Formula  Symmetry  Case  Functional  ΔE_sub [eV]
Ba-Sr-Mg-Bi compound BaSrMg2Bi4  I4mm, no. 107  substitutional arsenic impurity at the bismuth site (site 2 of 3), 1 in 20  PET-OMat-S (machine-learned potential)  -0.6